{"formula": "Pt3 Se8 Ti1", "sg": "P-3m1", "case": "V_Pt⁰ defect (site 2 of 2), 36-atom cell, from the pure elements", "xc": "r2SCAN+D3(BJ)", "defect formation enthalpy ΔHf [eV]": 3.5}
{"formula": "Cd8 S2 Se5 Te1", "sg": "Cm", "case": "V_Se⁰ defect (site 2 of 5), 32-atom cell, from the pure elements", "xc": "GGA-PBEsol", "defect formation enthalpy ΔHf [eV]": 2.6}
{"formula": "Ba3 Mg4 Sr1", "sg": "P4/mmm", "case": "Ba_Mg⁰ defect (14-fold site), 32-atom cell, from the pure elements", "xc": "SCAN+rVV10", "remark": "doubtful: it includes the strain energy of another functional's geometry", "defect formation enthalpy ΔHf [eV]": 0.5}
{"formula": "Ba1 Ca1 Ge2 Rh2", "sg": "P4mm", "case": "V_Rh⁰ defect, 24-atom cell, from the pure elements", "xc": "HSE", "remark": "doubtful: it includes the strain energy of another functional's geometry", "defect formation enthalpy ΔHf [eV]": 2.5}
{"formula": "Ge5 Si6 Sn1", "sg": "P-4m2", "case": "H_i⁰ defect, 24-atom cell, from the pure elements", "xc": "HSE", "remark": "doubtful: it includes the strain energy of another functional's geometry", "defect formation enthalpy ΔHf [eV]": 1.6}
{"formula": "Ag1 Cu3 In1", "sg": "P-1", "case": "V_Cu⁰ defect (site 1 of 4), 30-atom cell, from the pure elements", "xc": "GGA-PBEsol", "defect formation enthalpy ΔHf [eV]": 0.7}
{"formula": "Al2 Ga1 Ru3", "sg": "Cmmm", "case": "V_Ga⁰ defect, 24-atom cell, from the pure elements", "xc": "PET-OMat-S (machine-learned potential)", "defect formation enthalpy ΔHf [eV]": 3.3}
{"formula": "ZrP2O6F2", "case": "neutral F vacancy in a sheet, 33-atom cell, from the pure elements", "xc": "HSE", "defect formation enthalpy ΔHf [eV]": 5.4}